Computed values

SrRh3As2 (space group C2/m) was studied in r2SCAN meta-GGA, where its Bader partial charge averaged over Sr sites equals 1.38 e, its Bader partial charge averaged over Rh sites equals -0.29 e and its Bader partial charge averaged over As sites equals -0.25 e.
Within r2SCAN+U, CaMnF6 (space group R-3) is found to have an elastic modulus c15 of -12.1 GPa.
MoO2F2 (space group Pmc2_1) was studied in r2SCAN+rVV10 shifted to the HSE06 gap, where its refractive index at 589 nm for light polarized along a equals 1.63, its index of refraction along b at a wavelength of 589 nm equals 1.84 and its n (E ∥ c, λ = 589 nm) equals 1.84.
Within HSE06 hybrid DFT, MnSnGeCl6 (space group P-31c) is found to have a computed energy band gap of 3.29 eV.